First-principles data

Formula; System; Functional; Remark; Result
substrate-free Hf₀.₅Zr₀.₅O₂ film with a thickness of 6 cation layers, cut parallel to the (001) plane of the polar Pca21 crystal; polar axis c, Hf and Zr in alternate planes, at +1.5% biaxial strain, bare, faces named by its polarization as cut; r2SCAN on r2SCAN+rVV10 geometries; "not checked against measurements; the film left that phase as it relaxed, and what it became depends on the search"; "slab excess energy over the equally strained bulk, divided by the combined area of both faces 1.614 J/m2; energy with respect to strain-free monoclinic bulk (P21/c) 527.5 meV per cation; vacuum-level shift on going from the negatively to the positively polarised face 0.00 eV"
gas-phase dissociative electron attachment e⁻ + SnHEt3 → SnHEt2 + C2H5⁻; -; B2GP-PLYP-D3(BJ)//ωB97X-D3(BJ); not checked against measurements; thermochemical threshold at 0 K 3.06 eV
bare (0001) face of cobalt; "reaction MoCl5 → MoCl4* + Cl* at a full inhibitor layer of bis(dimethylamino)dimethylsilane (bound by SiMe2(NMe2)2 → SiC6H17N2* + ½ H2; 0.7 per nm²), cell footprint 1.47 nm²"; rev-vdW-DF2//r2SCAN+rVV10; "not checked against measurements; other bonds change too"; "apparent activation energy relative to the separated reactants -4.17 eV; energy of the adsorbed products relative to the separated reactants -4.91 eV"
solid In(C9H11F6N2O)(Me)2 (C9H11F6N2O has SMILES CN(C)CCN=C(C=C([O-])C(F)(F)F)C(F)(F)F); molecular crystal, P21/c, Z = 4 (primitive cell), ordered model of the disordered structure; r2SCAN-D4//rev-vdW-DF2; "the same calculation in rev-vdW-DF2 missed its lab check on differences between like compounds; melting and decomposition are ignored; this method overstates metal-organics' vapor pressures, on average over tenfold"; "log10 of the vapor pressure in Pa at 25 °C -0.2; log10 of the vapor pressure in Pa at 50 °C 1.1; log10 of the vapor pressure in Pa at 100 °C 3.3; log10 of the vapor pressure in Pa at 150 °C 4.9; T_sub at a vapor pressure of 1 Torr 344 K"